| Formula | Space group | Theory | K0 [GPa] |
|---|---|---|---|
| tetragonal CaRuIrB₂ | I4̄m2 | DFT-r2SCAN | 104 |
| orthorhombic Y₂Rh₄IrB₄ | Fmmm | DFT-r2SCAN | 210 |
| cubic MgCu₄Ga | F4̄3m | DFT-r2SCAN | 118 |
| cubic LaAgAu₄ | F4̄3m | DFT-r2SCAN | 115 |